DFT results

AM05 run on CuAu-I-type PtMn, Cr dopant on a Pt site (Cr_Pt), 1 out of 16 (remark: doubtful: it includes the strain energy of another functional's geometry) finished: energy of substitution = 1.54 eV
r²SCAN+rVV10 run on Sn2As2Te5 (P-3m1), I substituting for Te (next to 3 As), 1 in 20 finished: energy of substitution = 0.03 eV
DFT (r2SCAN) run on Co5Si3 (P63/mcm), Cu substituting for Co (8-fold site), 1 in 20 (remark: doubtful: the cells may be in different spin or electronic states, so their differences needn't come from the stated change) finished: energy of substitution = 0.65 eV
PET-OMat-S (machine-learned potential) run on Mn2ZnC (R-3m), N substituting for C, 1 in 7 finished: energy of substitution = -0.64 eV
r²SCAN+SOC run on Pd5ZnBi (P4/mmm), P substituting for Bi, 1 in 4 finished: energy of substitution = -0.36 eV
DFT (r2SCAN) run on post-perovskite magnesium metagermanate, Ti dopant on a Mg site (Ti_Mg), 1 out of 6 finished: energy of substitution = 1.60 eV
DFT-PBEsol run on Pb₂CdS₃ (P3̄m1, No. 164), Se dopant on a S site (Se_S) (next to 3 Cd and 3 Pb), 1 out of 27 finished: energy of substitution = 0.11 eV
hybrid DFT (HSE06) run on Au₇Ag₅ (C2/m, No. 12), Zn dopant on an Ag site (Zn_Ag) (next to 5 Ag and 7 Au), 1 out of 15 finished: energy of substitution = -0.37 eV
hybrid DFT (HSE06) run on La2IrGe3 (P6/mmm), Ru substituting for Ir, 1 in 4 finished: energy of substitution = 0.94 eV
DFT (r2SCAN) run on cubic tin telluride, Co dopant on a Sn site (Co_Sn), 1 out of 16 finished: energy of substitution = 1.26 eV
hybrid DFT (HSE06) run on CaV2O6 (C2/m), C substituting for O (site 3 of 3), 1 in 18 finished: energy of substitution = 8.34 eV
WC run on TaMoC₂ (P3, No. 143), Zr dopant on a Ta site (Zr_Ta) (site 1 of 3), 1 out of 9 (remark: doubtful: it includes the strain energy of another functional's geometry) finished: energy of substitution = 0.63 eV
r²SCAN+SOC run on TaNi3 (Pm-3n), Nb substituting for Ta, 1 in 8 (remark: doubtful: it includes the strain energy of another functional's geometry) finished: energy of substitution = 0.22 eV
PET-OMat-S+D3(BJ) (machine-learned potential) run on Cs₂PtH₄ (P4₂/mnm, No. 136), Ag dopant on a Pt site (Ag_Pt), 1 out of 4 finished: energy of substitution = 2.70 eV
r²SCAN+D3(BJ)-ATM run on La₈As₃P₃N (R3̄m, No. 166), O dopant on a P site (O_P), 1 out of 6 finished: energy of substitution = -1.75 eV
r²SCAN+rVV10 run on Cr₃C₂ (chrome carbide) (Cmcm, No. 63), vanadium dopant on a Cr site (site 1 of 2), 1 out of 18 finished: energy of substitution = -0.89 eV
r²SCAN+rVV10 run on Ba₄Ti₃O₁₀ (Fmm2, No. 42), S dopant on an O site (S_O) (site 2 of 4), 1 out of 20 (remark: doubtful: it includes the strain energy of another functional's geometry) finished: energy of substitution = 2.28 eV
DFT (r2SCAN) run on Cu₄Zn₃ (I4/mmm, No. 139), Mg dopant on a Zn site (Mg_Zn) (next to 6 Cu and 8 Zn), 1 out of 15 finished: energy of substitution = 0.04 eV
r²SCAN+rVV10 run on CaCo2SiGe (I4mm), Sn substituting for Si, 1 in 5 finished: energy of substitution = 1.43 eV
DFT (r2SCAN) run on Ra₂ScPtO₆ (Fm3̄m, No. 225), N dopant on an O site (N_O), 1 out of 24 finished: energy of substitution = 4.18 eV
hybrid DFT (HSE06) run on ilmenite-type nickel titanate, Cd dopant on a Ni site (Cd_Ni), 1 out of 8 (remark: not the ground state) finished: energy of substitution = 1.13 eV
PBEsol+D3(BJ) run on B3 aluminum antimonide, bismuth replacing aluminum, 1 out of 27 (remark: doubtful: it includes the strain energy of another functional's geometry) finished: energy of substitution = 1.39 eV
rev-vdW-DF2 run on TaPO₅ (P4/nmm, No. 129), Ge dopant on a P site (Ge_P), 1 out of 8 (remark: doubtful: it includes the strain energy of another functional's geometry) finished: energy of substitution = 4.67 eV
DFT (r2SCAN) run on wurtzite zinc sulfide, vanadium dopant on a Zn site, 1 out of 24 (remark: doubtful: the run may have ended in a false, metastable or unconverged electronic or spin state) finished: energy of substitution = 0.94 eV
PET-OMat-S (machine-learned potential) run on Au₇AgIn₂Sb₂ (C2/m, No. 12), Bi dopant on a Sb site (Bi_Sb), 1 out of 4 finished: energy of substitution = 0.11 eV
hybrid DFT (HSE06) run on Pt (platinum), substitutional Sn atom (Sn_Pt), 1 out of 27 (remark: doubtful: it includes the strain energy of another functional's geometry) finished: energy of substitution = -2.10 eV
r²SCAN+D3(BJ) run on In6GaPAs6 (Imm2), Mg substituting for In (site 4 of 6), 1 in 12 finished: energy of substitution = 0.23 eV
DFT-PBEsol run on chalcopyrite silver indium telluride, Be dopant on an In site (Be_In), 1 out of 8 (remark: doubtful) finished: energy of substitution = 0.48 eV
vdW-DF run on SrCu₂O₃ (Cmmm, No. 65), Se dopant on an O site (Se_O) (6-fold site), 1 out of 18 (remark: doubtful: it includes the strain energy of another functional's geometry) finished: energy of substitution = 3.79 eV
rVV10 run on SnSb₂Te₄ (R3̄m, No. 166), W dopant on a Sb site (W_Sb), 1 out of 8 finished: energy of substitution = 2.12 eV
PET-MAD-S 1.6 (machine-learned potential) run on α-titanium aluminum carbide 312, B dopant on a C site (B_C), 1 out of 16 finished: energy of substitution = 1.60 eV
N12 run on Nb₃V₂CN₄ (P3m1, No. 156), Ta dopant on a Nb site (Ta_Nb) (site 1 of 3), 1 out of 12 (remark: doubtful: it includes the strain energy of another functional's geometry) finished: energy of substitution = -0.01 eV